Computed values

formula	symmetry	case	theory	remark	result
amorphous Ga-Zn oxide (Ga:Zn = 2:1)	-	Ga atom (bonded to 4 O; 2.58 Å from the defect) at interstitial H (charge +1; as a hydroxyl; nearest metals Zn at 2.4 Å, Ga at 2.4 Å, Ga at 2.6 Å, Zn at 2.6 Å and Ga at 2.8 Å)	LAK on r²SCAN geometries	such values missed their lab check; a learned potential made the glass; includes a lasting rearrangement of the glass	nuclear quadrupole coupling constant C_Q of ⁷¹Ga 19.7 MHz
single zinc adatom at a close-packed step of Rh(100)	-	-	RPBE	-	ΔE(terrace → step foot) -0.249 eV
Ta5N6	#193	H bound to the Ta vacancy, the lowest of the inequivalent Ta sites, H next to 1 N, including the vacancy's formation, H taken from H2 gas, removed Ta referred to the pure element	PBEsol on rescaled r²SCAN geometries	not checked against measurements; the real crystal is probably full of vacancies, unlike this ideal one; a site further from the vacancy may bind it more	solution energy without ZPE correction 1.03 eV; impurity solution energy after r2SCAN zero-point correction 1.19 eV
sandwich of non-crystalline SiO2 between molybdenum (110) slabs enriched in oxygen by 1.8 atoms per nm²	-	Si atom (bonded to 3 O at 1.64 to 1.70 Å and 1 N at 1.74 Å; bonded to the added N; 3.0 Å into the amorphous SiO2 from the electrode's outer plane) at N on O's site (1.5 Å outside the electrode's outer plane) in a stack	r2SCAN	one small model of the interface; the stack has a lower, rebuilt form	silicon net charge from Bader partitioning of the ground-state density 3.26 e; electron accumulation on the atom upon its core ionization, counted over bands within approx. 1 eV of the Fermi level 0.03